Formula & Symmetry & Case & Method & Result \\
\hline
CuF₂ & - & 2D sheet, on the lattice of AgF2 & GGA-PBEsol & mean distance to the nearest neighbour 1.940 Å; mean distance from the Cu site to its 4 nearest neighbours 1.940 Å \\
Pb₂CrWTe₆ & - & 2D sheet & GGA-PBEsol & mean distance to the nearest neighbour 2.762 Å; height between the outermost atoms 3.525 Å; lattice constant a 6.970 Å; mean distance from the Pb site to its 4 nearest neighbours 3.148 Å \\
WMo₇N₈ & P2/m & +1% biaxial strain in the (100) plane, other dimensions held & GGA-PBE & mean distance to the nearest neighbour 2.188 Å; shortest distance from Mo to its first shell of neighbours 2.181 Å; longest distance from Mo to its first shell of neighbours 2.208 Å \\
tetrataenite (NiFe) & - & +1% biaxial strain in the (001) plane, other dimensions held & GGA-PBE & mean distance to the nearest neighbour 2.534 Å; shortest distance from Ni to its first shell of neighbours 2.534 Å; longest distance from Ni to its first shell of neighbours 2.540 Å \\
Ge₂SbScSe₅ & - & 2D sheet, +2% biaxial strain in its plane & GGA-PBEsol & mean distance to the nearest neighbour 2.746 Å; height between the outermost atoms 12.71 Å; shortest distance from Se to its first shell of neighbours 2.617 Å; longest distance from Se to its first shell of neighbours 2.985 Å \\
NiSiN₂ & P3m1 & +1.5% shear strain between [11-20] and [0001] & GGA-PBEsol & mean distance to the nearest neighbour 1.778 Å; shortest distance from Si to its first shell of neighbours 1.734 Å; longest distance from Si to its first shell of neighbours 1.784 Å \\
GaB₃N₂As₂ & Cm & on the lattice of GaB3N2P2 & PBE+D3(BJ) & mean distance to the nearest neighbour 1.653 Å; mean distance from the As site to its first shell of neighbours 2.119 Å \\
In₄Se₃ & R-3m & on the lattice of Bi4Se3 & rev-vdW-DF2 & mean distance to the nearest neighbour 2.965 Å; mean distance from the In site to its 6 nearest neighbours 3.193 Å \\
NiCu3 & C2/m & +2.25% biaxial strain in the (001) plane, other dimensions held & GGA-PBEsol & mean distance to the nearest neighbour 2.506 Å; shortest distance from Cu to its first shell of neighbours 2.498 Å; longest distance from Cu to its first shell of neighbours 2.562 Å \\
InSb & F-43m & on the lattice of GaSb & GGA-PBEsol & mean distance to the nearest neighbour 2.646 Å; mean distance from the In site to its 4 nearest neighbours 2.646 Å \\
GeSi₂O₆ & C222 & +1% biaxial strain in the (001) plane, other dimensions held & DFT-LDA & mean distance to the nearest neighbour 1.628 Å; shortest distance from O to its first shell of neighbours 1.614 Å; longest distance from O to its first shell of neighbours 1.727 Å \\
GeSSe & - & 2D sheet, on the lattice of SnSSe & DFT-LDA & mean distance to the nearest neighbour 2.522 Å; height between the outermost atoms 2.745 Å; mean distance from the Ge site to its 6 nearest neighbours 2.534 Å \\
Rb₆AuCuO₂ & P-6m2 & +3.6% biaxial strain in the (0001) plane, other dimensions held & GGA-PBEsol & mean distance to the nearest neighbour 2.907 Å; shortest distance from Cu to its first shell of neighbours 3.883 Å; longest distance from Cu to its first shell of neighbours 4.795 Å \\
vacancy-ordered double perovskite Cs₂TeCl₆ & - & -1.5% uniaxial strain along [110], other dimensions held & GGA-PBEsol & mean distance to the nearest neighbour 2.787 Å; shortest distance from Cs to its first shell of neighbours 3.637 Å; longest distance from Cs to its first shell of neighbours 3.691 Å \\
CrN & I4/mmm & -4.5% biaxial strain in the (001) plane, other dimensions held & GGA-PBEsol & mean distance to the nearest neighbour 1.948 Å; shortest distance from Cr to its first shell of neighbours 1.948 Å; longest distance from Cr to its first shell of neighbours 2.029 Å \\
PbS & - & 2D sheet & GGA-PBEsol & mean distance to the nearest neighbour 2.663 Å; height between the outermost atoms 2.800 Å; lattice constant a 4.167 Å; mean distance from the Pb site to its 3 nearest neighbours 2.854 Å \\